| compound | space group | case | theory | remark | result | expt. |
|---|---|---|---|---|---|---|
| TaWAs2 | Pmm2 | uniaxially strained by -1.5% along [001], zero transverse strain | PBEsol | - | N(E) within ~0.2 eV of EF 0.395 states/eV per atom; mean Fermi velocity ⟨vF⟩ 4.598 10⁵ m/s; energy relative to the unstrained structure 3.413 meV atom⁻¹; uniaxial tensile stress (negative in compression) -4.486 GPa | - |
| wurtzite GaN | - | - | PW91 | - | computed band gap 1.73 eV | band gap 3.39 eV (300 K) |
| Sc2ZnSn | P4/mmm | same cell size and shape as Sc2ZnPb | SevenNet-l3i5 (machine-learned potential) | - | lowest optical phonon frequency at Γ (imaginary shown as negative) 69.32 1/cm | - |
| TaMo5 | P2/m | +1.5% uniaxial strain along [010] | LDA | - | a-axis lattice constant 2.698 Å; cell parameter along the b axis 4.482 Å; c-axis lattice parameter 7.639 Å; crystallographic density Dx 11.88 g/cm^3; ⟨dNN⟩ 2.667 Å; distance from molybdenum to the closest atom in its first coordination shell 2.638 Å | - |
| Ca2TiSnO6 | P4/mmm | on the lattice of Pb2TiSnO6 | SCAN | doubtful | reciprocal of the direction-averaged inverse hole effective mass 1.205 m_0 | - |
| PbS | Cmcm | - | rev-vdW-DF2 | - | a-axis lattice constant 4.137 Å; cell parameter along the b axis 11.73 Å; c-axis lattice parameter 4.289 Å; crystallographic density Dx 7.637 g/cm^3; ⟨dNN⟩ 2.712 Å | PbS (Fm-3m): density 7.596 g/cm³ (300 K) |
| Zn2Sn3O8 | C2/m | - | MACE-MPA-0 (machine-learned potential) | - | average volume per atom 12.9 Å3/atom | - |
| PtPd2NiSi4 | Pm | +1.5% strain applied along the [010] axis | PBE | - | average volume per atom 14.5 Å3/atom | - |
| ZrTi3Si2Ge2 | Pm | - | PET-OMAD-S (machine-learned potential) | - | average volume per atom 15.8 Å3/atom | - |
| CuZr | Pm-3m | +3% biaxial strain in the (111) plane | EAM (force field) | - | lowest optical phonon frequency at Γ (imaginary shown as negative) 186.0 1/cm | - |
| RuFe2Pt | P4/mmm | - | PBE | not the ground state; doubtful: it relaxed to a cell whose proportions differ from the given one's by over 8% | N(E) within ~0.2 eV of EF 1.621 states/eV per atom; mean Fermi velocity ⟨vF⟩ 2.078 10⁵ m/s; spin polarization near the Fermi level -22.30 %; highest spin moment of any atom 2.923 μB | - |
| griceite (LiF) | - | 20 GPa | r2SCAN | - | a-axis lattice constant 3.753 Å; crystallographic density Dx 3.260 g/cm^3; ⟨dNN⟩ 1.876 Å; distance from lithium to the closest atom in its first coordination shell 1.876 Å; distance from Li to its farthest first-shell neighbor 1.876 Å; volumetric strain -16.11 % | LiF (Fm-3m) at ambient pressure: a = 4.027 Å, density 2.63 g/cm³ (given as specific gravity) |
| Ti3O5 | C2/m | (100) plane strained biaxially by -1% | r2SCAN | doubtful | N(E) within ~0.4 eV of EF 0.374 states/eV per atom | - |
| Co3NiIn2 | Amm2 | - | PBE | - | computed band gap 0.00 eV | - |
| SrCaZr2O6 | Fm-3m | - | PBEsol | - | average volume per atom 14.0 Å3/atom | - |
| CuO | - | 2D form | revPBE | - | N(E) within ~0.4 eV of EF 0.503 states/eV per atom | - |
| ScCuSTe | Pmm2 | - | PBEsol | - | average volume per atom 20.7 Å3/atom | - |
| FeSb2 | Pnnm | - | r2SCAN | - | net magnetization 0.38 μB per atom | - |
| InAlO3 | P63/mmc | - | r2SCAN | doubtful: it includes the strain energy of another functional's geometry | ΔEf -2.59 eV atom⁻¹ | - |
| Ga2AsSb | R3m | - | r2SCAN | - | a-axis lattice constant 4.178 Å; c-axis lattice parameter 40.93 Å; crystallographic density Dx 5.413 g/cm^3; ⟨dNN⟩ 2.518 Å; distance from antimony to the closest atom in its first coordination shell 2.595 Å; distance from Sb to its farthest first-shell neighbor 2.654 Å | - |
| TiVZn6 | P4/mmm | - | PBE | - | N(E) within ~0.2 eV of EF 0.673 states/eV per atom; GH 52.40 GPa; Young's modulus (Voigt–Reuss–Hill average) 135.3 GPa; elastic stiffness constant C11 144.8 GPa; elastic stiffness constant C12 90.20 GPa; elastic stiffness constant C13 88.59 GPa | - |
| HfScW2Mo2 | Imm2 | - | PBEsol | - | N(E) within ~0.2 eV of EF 0.699 states/eV per atom | - |
| MoFeNi2 | Pmmm | - | revTPSS | doubtful: it includes the strain energy of another functional's geometry | ΔEf 0.02 eV atom⁻¹ | - |
| Ni2Ge | Pnma | +4.5% shear, axes [010] and [001] | r2SCAN | doubtful: the average over energy may be far from the value at the Fermi level itself, and can even change the other way | N(E) within ~0.4 eV of EF 0.457 states/eV per atom | - |
| Sn2SiGeO8 | Immm | - | PBE | doubtful | mean electronic dielectric constant ε∞ 4.467; long-wavelength refractive index n∞ averaged over polarisation directions 2.113 | - |
| In4P2AsSb | R3m | - | PW91 | doubtful: it includes the strain energy of another functional's geometry | ΔEf -0.18 eV atom⁻¹ | - |
| CaZrSb2 | R-3m | - | LDA | - | N(E) within ~0.2 eV of EF 0.246 states/eV per atom; mean Fermi velocity ⟨vF⟩ 6.257 10⁵ m/s | - |
| V4CN3 | Cmmm | - | PBE | - | ΔEf -0.89 eV atom⁻¹ | - |
| C11b MoSi2 | - | +0.8% strain applied along the [110] axis | PBE | - | a-axis lattice constant 3.229 Å; c-axis lattice parameter 7.864 Å; crystallographic density Dx 6.162 g/cm^3; ⟨dNN⟩ 2.601 Å; distance from silicon to the closest atom in its first coordination shell 2.593 Å; distance from Si to its farthest first-shell neighbor 2.655 Å | unstrained MoSi2 (I4/mmm): density 6.1 g/cm³; unstrained MoSi2 (tetragonal, I4/mmm): a = 3.2, c = 7.8 Å |
| Rh5B4 | P63/mmc | - | LAK | - | N(E) within ~0.4 eV of EF 0.306 states/eV per atom | - |
| Li2SrCdSb2 | Pmc21 | - | PET-MAD-S 1.6 (machine-learned potential) | without LO-TO splitting | highest phonon wavenumber at q = 0 (without LO–TO splitting) 333 1/cm | - |
| InAl2P2As | P3m1 | +3.38% shear strain between [1-100] and [11-20] | PBE | - | ⟨dNN⟩ 2.444 Å; distance from indium to the closest atom in its first coordination shell 2.570 Å; distance from In to its farthest first-shell neighbor 2.581 Å | - |